LiSnB6 (space group Cmce, no. 64) by r²SCAN+rVV10 => K_0 139 GPa